{"compound": "Zr4FeNiAs2", "space_group": "Pm", "method": "DFT-r2SCAN", "N_4d(EF) of Zr in states/(eV·Zr atom)": 0.70, "N_3d(EF) of Fe in states/(eV·Fe atom)": 0.65, "N_3d(EF) of Ni in states/(eV·Ni atom)": 0.40, "N_4s(EF) of As in states/(eV·As atom)": 0.009, "N_4p(EF) of As in states/(eV·As atom)": 0.097}
{"compound": "Ba2Al7Sn", "space_group": "P-4m2", "method": "DFT-r2SCAN", "N_5d(EF) of Ba in states/(eV·Ba atom)": 0.21, "N_3p(EF) of Al in states/(eV·Al atom)": 0.17, "N_5s(EF) of Sn in states/(eV·Sn atom)": 0.079, "N_5p(EF) of Sn in states/(eV·Sn atom)": 0.16}
{"compound": "HfZrAuZn", "space_group": "Amm2", "method": "DFT-r2SCAN", "N_5d(EF) of Hf in states/(eV·Hf atom)": 1.27, "N_4d(EF) of Zr in states/(eV·Zr atom)": 1.25, "N_5d(EF) of Au in states/(eV·Au atom)": 0.14, "N_3d(EF) of Zn in states/(eV·Zn atom)": 0.023}
{"compound": "Ti8PdSn2", "space_group": "C2/m", "method": "DFT-r2SCAN", "N_3d(EF) of Ti in states/(eV·Ti atom)": 0.94, "N_4d(EF) of Pd in states/(eV·Pd atom)": 0.42, "N_5s(EF) of Sn in states/(eV·Sn atom)": 0.051, "N_5p(EF) of Sn in states/(eV·Sn atom)": 0.17}
{"compound": "Y2Mn2C3", "space_group": "C2/m", "method": "DFT-r2SCAN", "N_4d(EF) of Y in states/(eV·Y atom)": 0.27, "N_3d(EF) of Mn in states/(eV·Mn atom)": 0.61, "N_2p(EF) of C in states/(eV·C atom)": 0.14}
{"compound": "Nb3WCr8", "space_group": "P3m1", "method": "DFT-r2SCAN", "N_4d(EF) of Nb in states/(eV·Nb atom)": 0.72, "N_5d(EF) of W in states/(eV·W atom)": 0.90, "N_3d(EF) of Cr in states/(eV·Cr atom)": 0.96}
{"compound": "BaTiRuP2", "space_group": "I-4m2", "method": "DFT-r2SCAN", "N_5d(EF) of Ba in states/(eV·Ba atom)": 0.13, "N_3d(EF) of Ti in states/(eV·Ti atom)": 0.82, "N_4d(EF) of Ru in states/(eV·Ru atom)": 1.05, "N_3p(EF) of P in states/(eV·P atom)": 0.20}
{"compound": "Sc6NiRu5", "space_group": "Immm", "method": "DFT-r2SCAN", "N_3d(EF) of Sc in states/(eV·Sc atom)": 0.43, "N_3d(EF) of Ni in states/(eV·Ni atom)": 0.29, "N_4d(EF) of Ru in states/(eV·Ru atom)": 0.38}
{"compound": "Y5Fe2", "space_group": "C2/c", "method": "DFT-r2SCAN", "N_4d(EF) of Y in states/(eV·Y atom)": 1.01, "N_3d(EF) of Fe in states/(eV·Fe atom)": 0.79}
{"compound": "Sr2YPdO6", "space_group": "P21/c", "method": "DFT-r2SCAN", "N_4d(EF) of Sr in states/(eV·Sr atom)": 0.079, "N_4d(EF) of Y in states/(eV·Y atom)": 0.025, "N_4d(EF) of Pd in states/(eV·Pd atom)": 1.49, "N_2p(EF) of O in states/(eV·O atom)": 0.58}
{"compound": "MgFe3B4", "space_group": "Cmcm", "method": "DFT-r2SCAN", "N_3d(EF) of Fe in states/(eV·Fe atom)": 0.56, "N_2p(EF) of B in states/(eV·B atom)": 0.080}
{"compound": "MgRh4Zn2Si", "space_group": "P4/mmm", "method": "DFT-r2SCAN", "N_4d(EF) of Rh in states/(eV·Rh atom)": 0.39, "N_3d(EF) of Zn in states/(eV·Zn atom)": 0.014, "N_3p(EF) of Si in states/(eV·Si atom)": 0.16}
{"compound": "Sr2MnPd4As3", "space_group": "P-4m2", "method": "DFT-r2SCAN", "N_4d(EF) of Sr in states/(eV·Sr atom)": 0.35, "N_3d(EF) of Mn in states/(eV·Mn atom)": 0.21, "N_4d(EF) of Pd in states/(eV·Pd atom)": 0.37, "N_4s(EF) of As in states/(eV·As atom)": 0.043, "N_4p(EF) of As in states/(eV·As atom)": 0.53}
{"compound": "Y3WB7", "space_group": "Cmcm", "method": "DFT-r2SCAN", "N_4d(EF) of Y in states/(eV·Y atom)": 0.19, "N_5d(EF) of W in states/(eV·W atom)": 0.32, "N_2p(EF) of B in states/(eV·B atom)": 0.051}
{"compound": "VMoPd4", "space_group": "Pmmm", "method": "DFT-r2SCAN", "N_3d(EF) of V in states/(eV·V atom)": 0.97, "N_4d(EF) of Mo in states/(eV·Mo atom)": 1.14, "N_4d(EF) of Pd in states/(eV·Pd atom)": 0.31}
{"compound": "VCoIr", "space_group": "P63/mmc", "method": "DFT-r2SCAN", "N_3d(EF) of V in states/(eV·V atom)": 0.53, "N_3d(EF) of Co in states/(eV·Co atom)": 0.25, "N_5d(EF) of Ir in states/(eV·Ir atom)": 0.40}
{"compound": "LaFeSi", "space_group": "Pnma", "method": "DFT-r2SCAN", "N_5d(EF) of La in states/(eV·La atom)": 0.45, "N_4f(EF) of La in states/(eV·La atom)": 0.075, "N_3d(EF) of Fe in states/(eV·Fe atom)": 0.77, "N_3p(EF) of Si in states/(eV·Si atom)": 0.16}
{"compound": "AgAuZn", "space_group": "P63/mmc", "method": "DFT-r2SCAN", "N_4d(EF) of Ag in states/(eV·Ag atom)": 0.045, "N_5d(EF) of Au in states/(eV·Au atom)": 0.056, "N_3d(EF) of Zn in states/(eV·Zn atom)": 0.005}
{"compound": "Sc3Zn2Ga", "space_group": "P4/mmm", "method": "DFT-r2SCAN", "N_3d(EF) of Sc in states/(eV·Sc atom)": 1.18, "N_3d(EF) of Zn in states/(eV·Zn atom)": 0.023, "N_4s(EF) of Ga in states/(eV·Ga atom)": 0.016, "N_4p(EF) of Ga in states/(eV·Ga atom)": 0.23}
{"compound": "Cr4O7", "space_group": "P-1", "method": "r2SCAN+U", "N_3d(EF) of Cr in states/(eV·Cr atom)": 0.33, "N_2p(EF) of O in states/(eV·O atom)": 0.18}
{"compound": "Zr4RhCu", "space_group": "I422", "method": "DFT-r2SCAN", "N_4d(EF) of Zr in states/(eV·Zr atom)": 1.18, "N_4d(EF) of Rh in states/(eV·Rh atom)": 0.34, "N_3d(EF) of Cu in states/(eV·Cu atom)": 0.12}
{"compound": "CrRh3Pt12", "space_group": "P4/mmm", "method": "DFT-r2SCAN", "N_3d(EF) of Cr in states/(eV·Cr atom)": 1.28, "N_4d(EF) of Rh in states/(eV·Rh atom)": 1.74, "N_5d(EF) of Pt in states/(eV·Pt atom)": 1.15}
{"compound": "TiFeIr6", "space_group": "P4/mmm", "method": "DFT-r2SCAN", "N_3d(EF) of Ti in states/(eV·Ti atom)": 0.37, "N_3d(EF) of Fe in states/(eV·Fe atom)": 0.48, "N_5d(EF) of Ir in states/(eV·Ir atom)": 0.72}
{"compound": "Co2TaTe3", "space_group": "P21/m", "method": "r2SCAN+rVV10", "N_3d(EF) of Co in states/(eV·Co atom)": 0.40, "N_5d(EF) of Ta in states/(eV·Ta atom)": 0.25, "N_5s(EF) of Te in states/(eV·Te atom)": 0.004, "N_5p(EF) of Te in states/(eV·Te atom)": 0.12}